According to HISS, the (010) surface of Ag2Al [Cm] (4.4 Å film) has a workfunction of 4.40 eV.
At the HSE level, SrGd2Al2O7 [I4/mmm] shows a theoretical width of the largest electronic gap close to EF of 5.153 eV, a theoretical E_gap (HOMO-LUMO) of 5.153 eV and a maximum local spin moment of 6.926 Bohr magnetons.